Si2BAsO8 [P-4] by r2SCAN meta-GGA → calculated band gap Eg 4.57 eV
BeCdSe2 [I-42d] by HSE06 hybrid DFT → calculated band gap Eg 2.78 eV
Li12B2P6O16 [P21] by r2SCAN+rVV10 → calculated band gap Eg 1.36 eV
AlLaNaSbO6 [R3] by DD-r2SCANH with spin-orbit coupling → calculated band gap Eg 6.05 eV